DFT results

According to harmonic transition-state theory on r2SCAN+rVV10//rev-vdW-DF2, the reaction Ru(C2H5)Cp(CO)2* → Ru(C2H5)(CO)2* + (Cp)* on Ru(10-15) precovered with 4.1 C2H5 per nm² (1.69 nm² cell) (remark: the same calculation in rev-vdW-DF2 missed its lab check on clean surfaces' barriers; the barrier may be far too high, as the path may not begin at the reactant's lowest pose; the saddle has no imaginary mode on a rigid slab; any barrier to entering the layer is left out; DFT didn't follow the whole path; may be too fast, as any rise to the separated fragments isn't counted) has a common logarithm of the reaction probability per surface collision from the gas phase at 300 °C, layer blocking not included of 0.0.

According to harmonic transition-state theory on optB88-vdW//rev-vdW-DF2, the dissociation of adsorbed MoOF$_{4}$ into adsorbed MoF$_{4}$ and O on Al-precovered Mo(110) (14.3 Al atoms per nm²) (1.12 nm² cell) (remark: the same calculation in rev-vdW-DF2 missed its lab check on clean surfaces' barriers; the barrier may be far too high, as the path may not begin at the reactant's lowest pose; the barrier may be far too high, as the top wasn't joined to the reactant; no saddle, as the path falls straight to the products; may be too fast, as any rise to the separated fragments isn't counted) has a log10 of the reactive uptake coefficient per gas-surface collision at T = 300 °C of 0.0.

At the harmonic transition-state theory on RPBE//rev-vdW-DF2 level, Ir(hfac)(CO)$_{2}$* → Ir(hfac)(CO)* + CO* on Ir(211) with 4.4 Al atoms nm⁻² preadsorbed (1.82 nm² cell, hfac: hexafluoroacetylacetonate) (remark: may be too fast, as any rise to the separated fragments isn't counted) shows a log10 of the reactive uptake coefficient per gas-surface collision at T = 300 °C of 0.0.

According to harmonic transition-state theory on optB88-vdW//rev-vdW-DF2, the reaction Rh(acac)(cod)* → Rh(cyclo[CH2CH2CHCHCH2CHCHCH])(acac)* + H* on Rh(111) precovered with 4.5 C2H5 per nm² (1.57 nm² cell, acac: acetylacetonate, cod: 1,5-cyclooctadiene) (remark: the same calculation in rev-vdW-DF2 missed its lab check on clean surfaces' barriers; any barrier to entering the layer is left out; may be too fast, as any rise to the separated fragments isn't counted) has a common logarithm of the reaction probability per surface collision from the gas phase at 300 °C, layer blocking not included of -3.6.